First-principles data

## C₂Hf₆N₃ in #162
r2SCAN results
theoretical density: 13.21 g/cc
energy relative to the most stable decomposition products: 114 meV/atom
E_coh per atom: 7.56 eV/atom
total DOS at the Fermi energy: 0.25 per eV per atom

## Ge₂STe₂ in #43
r²SCAN+rVV10 results
theoretical density: 4.55 g/cc
energy relative to the most stable decomposition products: 16 meV/atom
E_coh per atom: 3.39 eV/atom

## KBaNi4P4 in P4/mmm
r2SCAN results
theoretical density: 4.83 g/cc
energy relative to the most stable decomposition products: 24 meV/atom
E_coh per atom: 4.23 eV/atom
total DOS at the Fermi energy: 0.64 per eV per atom

## Co₂Er₃Ga₉ in #71
r2SCAN results
theoretical density: 8.83 g/cc
energy relative to the most stable decomposition products: 17 meV/atom
total DOS at the Fermi energy: 0.19 per eV per atom

## Zr2NiAs2 in P63/mmc
r²SCAN+rVV10 results
theoretical density: 7.48 g/cc
energy relative to the most stable decomposition products: -31 meV/atom
E_coh per atom: 5.76 eV/atom
total DOS at the Fermi energy: 0.16 per eV per atom

## B₄Sc₃ in #71
r²SCAN+rVV10 results
theoretical density: 3.55 g/cc
energy relative to the most stable decomposition products: 68 meV/atom
E_coh per atom: 6.13 eV/atom
total DOS at the Fermi energy: 0.40 per eV per atom

## scheelite strontium tungstate in #88
r2SCAN results
theoretical density: 6.33 g/cc
energy relative to the most stable decomposition products: -122 meV/atom
E_coh per atom: 6.41 eV/atom
experiment: density = 6.354 g/cm³ (scheelite)

## Ag16PbMg7Ge8O32 in I-4
r2SCAN results
theoretical density: 5.92 g/cc
energy relative to the most stable decomposition products: 56 meV/atom
E_coh per atom: 4.25 eV/atom